Formula & Symmetry & Case & Functional & Remark & Calculated band gap [eV] \\
\hline
Ti3B3N & Cmcm & (001) surface, 7.5 Å film & HSE06 hybrid DFT & - & 0.00 \\
SrAu2SnSe4 & I222 & - & r2SCAN meta-GGA & - & 1.18 \\
HfMoO$_{4}$ & I4$_{1}$/amd & - & HSE06 hybrid DFT & - & 3.06 \\
ZrTi$_{2}$In$_{5}$ (100) & I4/mmm & 8.5 Å thick & HSE06 hybrid DFT & - & 0.00 \\
SrAg2GaGe & I4mm & (100) surface, 4.5 Å film & HSE06 hybrid DFT & - & 0.00 \\
Sc$_{2}$V$_{2}$O$_{7}$ (010) & C2/m & 13.3 Å thick & HISS & doubtful: the cells may differ in a second way, such as a distortion that only some of them made, so their differences needn't come from the stated change & 3.27 \\
Ti$_{2}$CoGa (110) & P4/mmm & 5.9 Å thick & DFT-LDA & - & 0.00 \\
Sc$_{3}$PtZn$_{3}$Si$_{2}$ (10$\bar{1}$0) & P$\bar{6}$2m & 5.6 Å thick & r2SCAN meta-GGA & - & 0.00 \\
Mg$_{6}$STe$_{3}$Se$_{2}$ & C2/m & - & RS-DDH & - & 1.81 \\
LaPtGe$_{3}$ & I4mm & - & HSE06 hybrid DFT & - & 0.00 \\
CaCo4As2 & P42/mnm & (100) surface, 14.4 Å film & HSE06 hybrid DFT & - & 0.00 \\
La$_{3}$Rh$_{2}$In$_{3}$ (010) & C2/m & 4.8 Å thick & HSE06 hybrid DFT & - & 0.00 \\
WN$_{2}$ (11$\bar{2}$0) & P6$_{4}$22 & 12.6 Å thick & HISS+SOC & - & 0.00 \\
WSi$_{2}$C$_{3}$ (010) & Imm2 & 14.3 Å thick & HSE06 hybrid DFT & - & 0.00 \\
CoSi & P21/c & (100) surface, 7.6 Å film & HSE06 hybrid DFT & - & 0.00 \\
BaAu$_{3}$Si & I4mm & - & HSE06 hybrid DFT & - & 0.00 \\